Relaxed structures from a DFT study of these cases:
- a Ge dangling bond (backed by three O) with Al in place of the Ge near the interface of GeO2 on Ge(001)
- a Ge dangling bond (backed by three O) near the interface of GeO2 on Ge(001)

They can include metastable forms and reference structures, such as a clean host or a free molecule. Learned potentials proposed many of the starting structures, and made any amorphous part.

A periodic cell (AlGe123H5O63), relaxed in r2SCAN:
192
Lattice="11.3532 0 0 0 11.3532 0 0.4811 -0.3806 28.5721" pbc="T T T"
O 8.341 1.896 0.018
H 4.358 9.29 0.031
O 4.953 5.292 0.123
O 10.879 10.245 0.207
O 5.882 0.532 0.594
O 3.254 2.961 0.763
O 8.713 8.35 0.797
H 11.199 5.447 0.992
Ge 7.285 1.358 1.335
Ge 2.007 7.496 1.295
Ge 2.046 1.782 1.381
Ge 4.345 4.213 1.431
Ge 10.234 4.397 1.533
Ge 3.87 9.213 1.465
Ge 9.892 9.524 1.484
Ge 7.544 7.236 1.617
Ge 5.969 2.886 2.736
Ge 2.96 5.697 2.75
Ge 8.647 11.23 2.726
Ge 3.083 11.256 2.65
Ge 0.245 2.805 2.761
Ge 0.247 8.404 2.797
Ge 5.774 8.416 2.828
Ge 8.785 5.665 2.999
Ge 4.537 1.334 4.097
Ge 10.133 1.316 4.108
Ge 1.597 4.244 4.211
Ge 1.597 9.949 4.169
Ge 7.217 9.884 4.2
Ge 7.303 4.22 4.281
Ge 4.442 6.962 4.26
Ge 10.246 7.046 4.333
Ge 3.067 2.76 5.527
Ge 0.16 -0.057 5.609
Ge 5.876 -0.036 5.64
Ge 8.746 2.743 5.593
Ge 3.022 8.476 5.587
Ge 8.701 8.477 5.602
Ge 0.238 5.591 5.729
Ge 5.847 5.578 5.694
Ge 1.614 1.371 6.98
Ge 7.32 1.351 7.048
Ge 7.292 7.045 7.028
Ge 4.444 9.872 7.026
Ge 4.433 4.136 7.064
Ge 10.13 4.157 7.061
Ge 1.65 7.047 7.074
Ge 10.102 9.878 7.054
Ge 3.006 -0.065 8.41
Ge 8.691 5.602 8.43
Ge 8.702 -0.069 8.494
Ge 0.208 2.748 8.459
Ge 5.876 2.74 8.465
Ge 3.041 5.593 8.485
Ge 0.175 8.435 8.456
Ge 5.867 8.448 8.451
Ge 1.612 9.858 9.844
Ge 4.424 1.321 9.856
Ge 10.149 1.336 9.899
Ge 1.601 4.167 9.898
Ge 7.284 4.194 9.856
Ge 4.474 7.013 9.892
Ge 10.099 7 9.869
Ge 7.266 9.855 9.901
Ge 0.211 -0.118 11.292
Ge 5.797 -0.102 11.296
Ge 3.032 2.733 11.303
Ge 8.717 2.8 11.262
Ge 5.866 5.565 11.31
Ge 11.505 5.577 11.293
Ge 8.684 8.412 11.303
Ge 3.032 8.452 11.271
Ge 7.221 1.401 12.597
Ge 1.594 7.021 12.646
Ge 1.641 1.27 12.725
Ge 4.43 4.156 12.741
Ge 7.262 6.984 12.732
Ge 10.141 9.819 12.699
Ge 10.114 4.167 12.762
Ge 4.397 9.846 12.781
Ge 8.644 -0.027 13.915
Ge 11.572 2.677 14.1
Ge 2.959 5.594 14.081
Ge 5.8 8.371 14.149
Ge 11.584 8.386 14.141
Ge 5.844 2.717 14.156
Ge 8.691 5.611 14.182
Ge 2.997 -0.106 14.285
Ge 7.32 9.866 15.327
Ge 10.082 1.238 15.419
Ge 1.622 4.114 15.502
Ge 7.25 4.164 15.563
Ge 4.283 7.002 15.59
Ge 10.197 6.961 15.6
Ge 4.518 1.262 15.686
Ge 1.549 9.787 15.727
Ge 9.159 8.936 16.594
Ge 8.928 2.881 16.782
Ge 10.891 10.751 16.797
Ge 3.302 3.025 16.949
Ge 11.35 5.235 16.93
Ge 5.612 5.428 16.88
Ge 6.011 11.099 16.927
Ge 2.945 8.365 17.218
O 10.056 4.103 17.352
O 4.459 4.246 17.558
H 6.884 0.572 17.869
O 6.358 6.401 18.172
O 8.353 8.786 18.185
O 8.434 2.136 18.317
H 0.594 5.498 18.292
O 2.43 2.472 18.395
O 2.034 7.338 18.427
Ge 4.676 9.658 18.378
O 10.842 0.072 18.458
O 3.885 10.994 19.236
O 10.606 7.379 19.27
O 6.669 3.858 19.546
O 5.467 8.687 19.65
Ge 6.299 7.154 19.75
Ge 0.916 7.82 19.694
Ge 9.143 8.295 19.659
Ge 8.17 2.96 19.824
O 1.086 9.554 19.756
Ge 11.072 10.632 19.995
Ge 2.512 2.873 20.097
O 9.551 3.904 20.312
O 3.734 4.106 20.311
O 7.909 7.364 20.451
O 0.993 3.564 20.58
O 9.682 9.698 20.553
Ge 5.41 4.343 20.692
Ge 3.895 0.12 20.902
O 5.553 6.072 20.924
O 2.795 1.449 21.048
O 11.486 0.475 21.148
O 7.915 1.781 21.082
O 1.262 7.157 21.277
O 5.516 0.573 21.367
Ge 10.842 3.607 21.461
O 3.431 10.137 21.908
Ge 6.481 1.833 22.077
O 5.785 3.443 22.146
O 10.863 5.083 22.387
O 5.637 8.399 22.604
O 10.435 2.402 22.658
Ge 0.431 6.515 22.675
Ge 11.07 0.765 22.833
Ge 4.374 9.49 23.223
O 10.429 7.483 23.347
O 10.074 10.868 23.44
O 3.165 2.876 23.451
O 7.617 6.345 23.632
O 6.931 1.507 23.71
Ge 6.019 7.104 23.745
O 1.164 0.891 23.813
H 3.723 3.569 23.826
O 4.576 6.078 23.911
O 1.643 6.231 23.895
O 3.174 8.595 24.126
O 4.925 10.836 24.197
Ge 9.207 6.701 24.365
Ge 1.973 2.242 24.557
Ge 3.126 6.908 24.555
Ge 6.483 0.134 24.665
O 7.673 10.256 24.704
Al 9.38 10.028 24.784
O 0.871 3.577 24.852
O 9.892 5.375 25.241
O 5.889 8.072 25.217
O 8.815 8.157 25.374
O 2.853 1.614 25.938
Ge 11.155 4.362 25.968
O 10.284 10.261 26.211
O 6.382 0.76 26.299
O 3.036 6.67 26.285
Ge 7.221 8.185 26.315
O 1.755 10.286 26.477
O 10.292 3.062 26.757
O 0.46 7.875 26.803
Ge 2.696 0.278 27.041
O 7.235 6.563 26.965
Ge 11.606 9.605 27.064
O 0.743 5.205 27.183
Ge 1.654 6.714 27.405
O 6.889 9.462 27.448
O 4.211 10.889 27.535
Ge 5.959 -0.36 27.557
O 7.914 4.048 27.948
Ge 9.397 3.157 28.268
O 1.817 0.875 28.434
Ge 7.087 5.525 28.394

A periodic cell (AlGe123H5O63), relaxed in r2SCAN:
192
Lattice="11.3532 0 0 0 11.3532 0 0.4811 -0.3806 28.5721" pbc="T T T"
H 4.117 9.502 0.037
O 5.06 4.708 0.124
O 5.832 0.622 0.412
O 3.142 2.818 0.847
O 8.602 8.213 0.775
H 11.178 5.461 1.056
Ge 7.214 1.369 1.255
Ge 2.008 7.446 1.302
Ge 9.769 9.468 1.326
Ge 1.978 1.618 1.463
Ge 4.275 3.998 1.543
Ge 10.2 4.377 1.504
Ge 3.803 9.216 1.488
Ge 7.444 7.117 1.625
Ge 8.58 11.188 2.63
Ge 0.166 2.742 2.733
Ge 2.938 5.637 2.741
Ge 0.174 8.388 2.688
Ge 5.906 2.743 2.833
Ge 5.714 8.376 2.801
Ge 3.021 11.178 2.783
Ge 8.722 5.586 3
Ge 10.046 1.267 4.075
Ge 4.482 1.246 4.197
Ge 1.539 4.19 4.181
Ge 1.486 9.871 4.189
Ge 7.165 9.861 4.155
Ge 7.243 4.157 4.301
Ge 4.386 6.93 4.253
Ge 10.188 7.028 4.272
Ge 3.006 2.732 5.543
Ge 8.693 2.692 5.6
Ge 2.948 8.421 5.591
Ge 8.652 8.456 5.564
Ge 11.428 11.266 5.602
Ge 0.185 5.571 5.684
Ge 5.798 5.554 5.691
Ge 5.848 11.24 5.679
Ge 1.545 1.339 6.975
Ge 10.085 4.137 7.038
Ge 7.248 7.03 7.011
Ge 4.383 9.819 7.034
Ge 7.274 1.313 7.066
Ge 4.379 4.119 7.066
Ge 1.586 7.002 7.077
Ge 10.034 9.851 7.05
Ge 2.955 -0.085 8.403
Ge 8.651 5.589 8.413
Ge 11.476 8.418 8.448
Ge 8.656 -0.093 8.51
Ge 0.16 2.737 8.454
Ge 5.83 2.723 8.464
Ge 2.99 5.571 8.494
Ge 5.82 8.417 8.457
Ge 7.241 4.19 9.846
Ge 1.564 9.844 9.839
Ge 4.371 1.311 9.851
Ge 10.101 1.33 9.901
Ge 1.557 4.148 9.905
Ge 4.426 6.995 9.9
Ge 10.052 6.99 9.866
Ge 7.213 9.841 9.909
Ge 5.746 -0.101 11.295
Ge 11.533 -0.112 11.287
Ge 3.001 2.731 11.314
Ge 8.673 2.805 11.261
Ge 5.827 5.557 11.313
Ge 11.472 5.58 11.289
Ge 8.639 8.404 11.306
Ge 2.993 8.451 11.274
Ge 7.154 1.425 12.592
Ge 1.613 1.271 12.732
Ge 1.566 7.018 12.654
Ge 7.21 6.986 12.739
Ge 10.104 9.828 12.684
Ge 4.398 4.164 12.761
Ge 10.077 4.181 12.753
Ge 4.354 9.852 12.788
Ge 8.596 -0.005 13.873
Ge 11.558 2.71 14.083
Ge 2.947 5.618 14.112
Ge 11.558 8.403 14.129
Ge 5.806 2.737 14.197
Ge 8.65 5.62 14.176
Ge 5.751 8.381 14.164
Ge 2.974 -0.093 14.306
Ge 10.044 1.272 15.348
Ge 7.285 9.895 15.299
Ge 1.605 4.134 15.519
Ge 7.232 4.192 15.596
Ge 10.155 6.99 15.569
Ge 4.475 1.283 15.737
Ge 4.253 7.03 15.659
Ge 1.532 9.785 15.732
Ge 9.133 8.976 16.551
Ge 10.864 10.79 16.699
Ge 8.949 2.912 16.77
Ge 6.022 -0.222 16.932
Ge 11.335 5.304 16.901
Ge 5.62 5.475 16.946
Ge 3.275 3.073 17.019
O 10.069 4.147 17.332
Ge 2.924 8.425 17.311
O 4.475 4.267 17.583
H 6.918 0.619 17.84
O 8.328 8.866 18.146
H 0.569 5.681 18.243
O 10.807 0.225 18.299
O 8.518 2.175 18.322
O 6.344 6.426 18.27
Ge 4.699 9.716 18.42
O 2.394 2.668 18.514
O 2.062 7.49 18.641
O 3.947 -0.257 19.25
O 10.629 7.589 19.306
O 6.863 3.925 19.622
Ge 9.146 8.496 19.637
O 5.44 8.713 19.702
O 1.076 9.829 19.719
Ge 8.368 3.02 19.832
Ge 6.342 7.216 19.836
Ge 0.893 8.098 19.805
Ge 11.052 10.912 19.884
Ge 2.637 3.039 20.209
O 9.768 3.985 20.239
O 3.976 4.143 20.389
O 7.955 7.555 20.481
O 9.668 9.96 20.45
Ge 5.641 4.353 20.82
Ge 4.022 0.255 20.908
O 11.484 0.904 20.875
O 1.25 3.888 20.855
O 2.911 1.574 21.109
O 8.169 1.828 21.084
O 5.76 6.087 21.068
O 5.677 0.701 21.246
Ge 10.976 3.902 21.503
O 1.089 7.694 21.509
O 3.539 10.263 21.898
Ge 6.738 1.799 22.093
O 6.064 3.423 22.249
O 10.769 5.482 22.264
O 5.654 8.347 22.548
Ge 11.273 1.022 22.629
O 10.627 2.671 22.699
Ge 11.657 6.856 22.824
O 10.415 10.958 23.032
Ge 4.472 9.518 23.162
O 1.361 1.025 23.62
O 7.309 1.261 23.627
O 3.479 2.858 23.669
O 7.627 6.342 23.728
O 10.244 7.819 23.657
Ge 6.034 7.129 23.76
O 4.549 6.148 23.953
O 1.538 6.485 23.994
O 5.261 10.789 24.046
H 3.958 3.583 24.09
O 3.244 8.711 24.115
O 8.076 9.847 24.115
Al 9.818 9.781 24.126
Ge 6.941 -0.244 24.441
Ge 2.107 2.275 24.574
Ge 9.111 6.703 24.647
Ge 3.123 7.035 24.581
O 1.042 3.651 24.804
O 10.142 5.365 25.02
O 5.971 8.177 25.183
O 10.476 9.937 25.686
Ge 11.276 4.346 25.932
O 6.945 0.273 26.12
O 2.649 1.576 26.079
O 8.661 7.6 26.075
O 3.061 6.764 26.304
O 1.793 10.099 26.519
Ge 6.987 7.908 26.566
O 10.387 3.046 26.698
O 11.766 7.734 26.93
Ge 11.55 9.475 26.915
Ge 2.715 0.127 27.036
O 4.353 10.877 27.146
O 0.86 5.117 27.2
O 6.318 6.446 27.216
Ge 1.704 6.658 27.447
Ge 6.076 10.875 27.415
O 8.162 4.363 27.617
O 6.789 9.262 27.632
Ge 9.413 3.241 28.159
Ge 6.952 5.351 28.434
O 1.907 0.505 28.54
O 8.677 1.679 28.524
O 10.903 9.925 28.486

A periodic cell (AlGe123H5O63, charge -1, net moment 1 μB), relaxed in r2SCAN:
192
Lattice="11.3532 0 0 0 11.3532 0 0.4811 -0.3806 28.5721" pbc="T T T"
H 4.138 9.498 0.024
O 5.117 4.696 0.111
O 5.85 0.627 0.4
O 8.647 8.222 0.746
O 3.181 2.837 0.802
H 11.198 5.467 1.025
Ge 7.234 1.379 1.244
Ge 2.03 7.452 1.293
Ge 9.804 9.477 1.317
Ge 2.022 1.642 1.445
Ge 4.309 4.005 1.527
Ge 10.23 4.383 1.497
Ge 3.828 9.22 1.479
Ge 7.492 7.136 1.617
Ge 8.609 11.197 2.614
Ge 0.201 2.747 2.716
Ge 2.967 5.641 2.725
Ge 0.202 8.396 2.68
Ge 5.928 2.748 2.827
Ge 5.748 8.383 2.782
Ge 3.05 11.192 2.76
Ge 8.755 5.593 2.99
Ge 10.08 1.274 4.058
Ge 7.195 9.867 4.143
Ge 4.508 1.249 4.191
Ge 1.57 4.195 4.17
Ge 4.422 6.937 4.233
Ge 1.517 9.885 4.17
Ge 7.272 4.165 4.287
Ge 10.22 7.034 4.267
Ge 3.028 2.73 5.532
Ge 8.72 2.693 5.582
Ge 2.975 8.424 5.565
Ge 8.674 8.457 5.551
Ge 0.1 11.267 5.585
Ge 0.217 5.574 5.676
Ge 5.822 5.556 5.676
Ge 5.875 11.242 5.669
Ge 1.566 1.338 6.965
Ge 10.111 4.136 7.025
Ge 7.271 7.028 7.001
Ge 4.407 9.817 7.019
Ge 10.06 9.852 7.036
Ge 7.303 1.317 7.054
Ge 4.405 4.119 7.052
Ge 1.622 7.01 7.062
Ge 2.971 -0.095 8.388
Ge 0.176 2.731 8.443
Ge 5.847 2.715 8.446
Ge 8.671 5.58 8.399
Ge 0.143 8.41 8.426
Ge 5.836 8.409 8.444
Ge 8.676 -0.101 8.495
Ge 3.009 5.564 8.474
Ge 4.388 1.303 9.835
Ge 7.257 4.18 9.833
Ge 10.077 6.983 9.848
Ge 1.578 9.834 9.826
Ge 10.119 1.321 9.891
Ge 1.578 4.144 9.89
Ge 4.441 6.984 9.889
Ge 7.232 9.833 9.896
Ge 8.681 2.788 11.249
Ge 0.189 -0.128 11.277
Ge 5.753 -0.119 11.279
Ge 3.01 2.713 11.297
Ge 5.838 5.539 11.299
Ge 11.485 5.566 11.273
Ge 3.003 8.436 11.261
Ge 8.651 8.385 11.286
Ge 7.161 1.406 12.579
Ge 1.576 7.002 12.642
Ge 1.629 1.254 12.72
Ge 4.407 4.145 12.749
Ge 10.09 4.165 12.738
Ge 7.225 6.97 12.723
Ge 10.112 9.808 12.672
Ge 4.365 9.835 12.779
Ge 8.596 -0.032 13.861
Ge 11.562 2.685 14.064
Ge 2.952 5.595 14.097
Ge 5.752 8.349 14.143
Ge 11.562 8.379 14.119
Ge 5.806 2.71 14.186
Ge 8.652 5.592 14.157
Ge 2.97 -0.129 14.292
Ge 10.051 1.245 15.332
Ge 7.279 9.866 15.283
Ge 1.604 4.114 15.502
Ge 7.237 4.165 15.584
Ge 4.252 7.008 15.65
Ge 10.154 6.962 15.55
Ge 4.471 1.252 15.721
Ge 1.541 9.746 15.737
Ge 9.13 8.948 16.535
Ge 10.867 10.759 16.681
Ge 8.956 2.884 16.757
Ge 11.33 5.277 16.882
Ge 5.616 5.444 16.928
Ge 6.006 11.092 16.917
Ge 3.27 3.045 17
O 10.077 4.11 17.339
Ge 2.892 8.348 17.316
O 4.477 4.231 17.573
H 6.9 0.573 17.834
O 8.328 8.823 18.135
H 0.571 5.679 18.215
O 10.805 0.202 18.282
O 8.522 2.147 18.314
O 6.341 6.386 18.264
Ge 4.671 9.669 18.389
O 2.386 2.648 18.5
O 2.073 7.446 18.713
O 3.931 11.058 19.228
O 10.623 7.559 19.346
O 6.856 3.892 19.609
Ge 9.137 8.474 19.633
O 5.429 8.686 19.685
O 1.059 9.809 19.727
Ge 8.367 2.995 19.817
Ge 6.333 7.193 19.819
Ge 0.888 8.077 19.835
Ge 11.036 10.894 19.869
Ge 2.631 3.013 20.192
O 9.754 3.974 20.243
O 3.968 4.119 20.384
O 9.645 9.951 20.433
O 7.94 7.54 20.478
Ge 5.636 4.33 20.803
Ge 4.016 0.225 20.879
O 11.465 0.891 20.86
O 1.245 3.858 20.851
O 2.908 1.545 21.089
O 8.168 1.803 21.07
O 5.758 6.062 21.057
O 5.671 0.674 21.225
Ge 10.971 3.886 21.496
O 1.08 7.71 21.55
O 3.538 10.241 21.886
Ge 6.732 1.773 22.069
O 6.059 3.397 22.232
O 10.777 5.467 22.258
O 5.656 8.328 22.538
Ge 11.267 1.006 22.614
O 10.62 2.653 22.693
Ge 11.656 6.838 22.839
O 10.417 10.938 23.024
Ge 4.472 9.499 23.148
O 1.359 1.014 23.602
O 7.305 1.24 23.605
O 3.471 2.854 23.631
O 7.628 6.325 23.727
O 10.242 7.805 23.662
Ge 6.036 7.113 23.753
O 4.553 6.131 23.945
H 3.954 3.578 24.049
O 1.541 6.458 24.003
O 5.261 10.768 24.034
O 3.245 8.69 24.101
O 8.078 9.832 24.109
Al 9.819 9.766 24.123
Ge 6.941 -0.26 24.429
Ge 2.109 2.268 24.549
Ge 9.11 6.69 24.648
Ge 3.128 7.017 24.578
O 1.044 3.642 24.781
O 10.146 5.353 25.006
O 5.972 8.164 25.174
O 10.48 9.938 25.68
Ge 11.287 4.34 25.919
O 2.672 1.58 26.049
O 6.95 0.272 26.101
O 8.664 7.595 26.068
O 3.082 6.754 26.299
O 1.805 10.12 26.49
Ge 6.99 7.906 26.559
O 10.406 3.037 26.688
O 11.794 7.739 26.885
Ge 11.572 9.477 26.897
Ge 2.731 0.139 27.022
O 4.368 10.883 27.125
O 0.872 5.118 27.175
O 6.329 6.447 27.219
Ge 1.718 6.659 27.441
Ge 6.089 10.88 27.408
O 8.208 4.392 27.597
O 6.807 9.269 27.613
Ge 9.437 3.25 28.153
Ge 6.994 5.362 28.434
O 1.933 0.528 28.523
O 8.675 1.696 28.498
O 10.948 9.928 28.474

A periodic cell (AlGe123H5O63), relaxed in HSE06:
192
Lattice="11.3532 0 0 0 11.3532 0 0.4811 -0.3806 28.5721" pbc="T T T"
H 4.139 9.483 0.043
O 5.054 4.736 0.145
O 5.865 0.597 0.404
O 8.607 8.216 0.794
O 3.148 2.815 0.867
H 11.206 5.455 1.059
Ge 7.228 1.346 1.261
Ge 2.021 7.425 1.3
Ge 9.78 9.463 1.324
Ge 1.986 1.613 1.462
Ge 4.282 3.993 1.546
Ge 10.219 4.373 1.5
Ge 3.814 9.199 1.493
Ge 7.456 7.108 1.622
Ge 8.593 11.175 2.636
Ge 0.175 2.732 2.732
Ge 2.946 5.625 2.747
Ge 0.185 8.375 2.678
Ge 5.916 2.728 2.824
Ge 5.725 8.36 2.805
Ge 3.028 11.167 2.777
Ge 8.734 5.575 2.995
Ge 10.058 1.257 4.073
Ge 4.49 1.235 4.189
Ge 1.546 4.179 4.179
Ge 7.174 9.847 4.153
Ge 1.494 9.857 4.18
Ge 7.253 4.144 4.292
Ge 4.395 6.918 4.254
Ge 10.199 7.019 4.264
Ge 3.015 2.72 5.534
Ge 8.703 2.681 5.592
Ge 2.956 8.411 5.583
Ge 8.662 8.445 5.556
Ge 11.439 11.253 5.594
Ge 5.809 5.54 5.683
Ge 0.194 5.562 5.677
Ge 5.856 11.231 5.67
Ge 1.555 1.327 6.963
Ge 10.093 4.127 7.028
Ge 7.26 7.017 6.999
Ge 4.391 9.809 7.023
Ge 10.043 9.84 7.04
Ge 7.284 1.303 7.055
Ge 4.389 4.106 7.056
Ge 1.596 6.992 7.067
Ge 2.965 -0.095 8.39
Ge 0.17 2.725 8.439
Ge 8.661 5.579 8.401
Ge 5.831 8.405 8.441
Ge 11.485 8.407 8.435
Ge 8.666 -0.105 8.498
Ge 5.839 2.711 8.451
Ge 3 5.559 8.48
Ge 4.38 1.3 9.836
Ge 7.25 4.18 9.83
Ge 1.573 9.833 9.823
Ge 10.111 1.32 9.885
Ge 1.567 4.136 9.889
Ge 4.436 6.984 9.882
Ge 10.061 6.981 9.853
Ge 7.222 9.829 9.893
Ge 8.683 2.795 11.242
Ge 5.755 -0.114 11.277
Ge 11.541 -0.123 11.27
Ge 3.01 2.72 11.298
Ge 5.835 5.546 11.294
Ge 11.482 5.569 11.271
Ge 3.004 8.441 11.254
Ge 8.649 8.395 11.291
Ge 7.165 1.413 12.568
Ge 1.578 7.007 12.629
Ge 1.622 1.258 12.711
Ge 4.408 4.154 12.743
Ge 10.088 4.17 12.732
Ge 7.217 6.976 12.717
Ge 10.114 9.819 12.669
Ge 4.362 9.842 12.768
Ge 8.606 -0.012 13.856
Ge 11.568 2.7 14.061
Ge 2.957 5.61 14.09
Ge 8.658 5.608 14.148
Ge 5.759 8.371 14.141
Ge 11.571 8.392 14.102
Ge 5.816 2.722 14.169
Ge 2.982 -0.105 14.282
Ge 10.052 1.269 15.329
Ge 7.29 9.887 15.275
Ge 1.613 4.124 15.494
Ge 10.164 6.981 15.532
Ge 7.241 4.178 15.564
Ge 4.263 7.023 15.634
Ge 4.482 1.273 15.707
Ge 1.542 9.772 15.704
Ge 9.147 8.969 16.513
Ge 10.876 10.781 16.668
Ge 8.957 2.91 16.752
Ge 11.339 5.297 16.867
Ge 5.631 5.46 16.909
Ge 6.025 11.124 16.909
Ge 3.286 3.061 16.985
O 10.072 4.149 17.295
Ge 2.934 8.416 17.284
O 4.488 4.251 17.529
H 6.924 0.618 17.81
O 8.362 8.852 18.111
H 0.583 5.689 18.201
O 6.371 6.393 18.228
O 10.833 0.186 18.277
O 8.523 2.178 18.301
Ge 4.706 9.706 18.397
O 2.428 2.641 18.481
O 2.069 7.482 18.604
O 10.643 7.575 19.278
O 3.971 11.069 19.254
O 6.871 3.909 19.611
Ge 9.162 8.477 19.602
O 5.459 8.678 19.64
O 1.085 9.795 19.704
Ge 8.371 3.008 19.815
Ge 6.361 7.191 19.784
Ge 0.906 8.07 19.777
Ge 11.072 10.881 19.861
Ge 2.649 3.019 20.172
O 9.768 3.964 20.232
O 3.986 4.118 20.354
O 7.966 7.535 20.428
O 9.688 9.933 20.415
O 1.248 3.853 20.797
Ge 5.643 4.344 20.79
Ge 4.037 0.241 20.903
O 11.51 0.853 20.866
O 5.761 6.075 21.01
O 2.935 1.565 21.077
O 8.159 1.824 21.066
O 5.678 0.699 21.256
Ge 10.991 3.88 21.473
O 1.085 7.653 21.474
O 3.567 10.257 21.904
Ge 6.739 1.802 22.081
O 6.064 3.421 22.218
O 10.805 5.445 22.258
O 5.658 8.325 22.547
Ge 11.303 1 22.612
O 10.657 2.642 22.657
Ge 11.667 6.835 22.802
O 10.446 10.946 23.039
Ge 4.491 9.503 23.162
O 1.383 1.029 23.604
O 7.297 1.274 23.619
O 10.258 7.783 23.638
O 3.484 2.874 23.689
O 7.633 6.329 23.716
Ge 6.041 7.107 23.75
O 4.557 6.136 23.946
O 1.558 6.485 23.959
O 5.286 10.762 24.046
H 3.958 3.596 24.111
O 3.272 8.691 24.115
Al 9.828 9.789 24.134
O 8.095 9.878 24.122
Ge 6.95 -0.226 24.44
Ge 2.117 2.268 24.575
Ge 9.122 6.683 24.623
Ge 3.133 7.018 24.569
O 1.034 3.62 24.818
O 10.139 5.348 25.027
O 5.985 8.146 25.168
O 10.499 9.902 25.684
Ge 11.272 4.331 25.932
O 8.663 7.591 26.036
O 6.934 0.281 26.116
O 2.665 1.559 26.066
O 3.055 6.737 26.285
Ge 7.001 7.896 26.546
O 1.796 10.111 26.525
O 10.382 3.043 26.705
Ge 11.569 9.468 26.924
Ge 2.726 0.128 27.039
O 11.802 7.737 26.97
O 0.854 5.113 27.188
O 6.353 6.438 27.21
O 4.36 10.884 27.171
Ge 1.721 6.634 27.445
Ge 6.083 10.869 27.41
O 6.789 9.256 27.592
O 8.15 4.322 27.651
Ge 9.42 3.223 28.168
Ge 6.958 5.345 28.434
O 1.921 0.518 28.534
O 10.91 9.916 28.485
O 8.715 1.662 28.561
